First-principles data

rev-vdW-DF2 predicts that TiTa$_{2}$Nb$_{2}$C$_{4}$ (Cm) (remark: doubtful: it includes the strain energy of another functional's geometry) has an alloy formation enthalpy from the I4/m parent compounds TiNb$_{4}$C$_{4}$ and TiTa$_{4}$C$_{4}$ of -0.888 meV atom⁻¹.
OFR2 predicts that TiTa$_{3}$NbC$_{4}$ (Cm) (remark: doubtful: it includes the strain energy of another functional's geometry) has an alloy formation enthalpy from the I4/m parent compounds TiNb$_{4}$C$_{4}$ and TiTa$_{4}$C$_{4}$ of -1.858 meV atom⁻¹.